[r²SCAN] WRu3 (P63/mmc, no. 194): net magnetic moment = 0.00 μB/atom
[RPBE] HfMn6Sn6 (P6/mmm, no. 191), (10-11) face: work function = 4.24 eV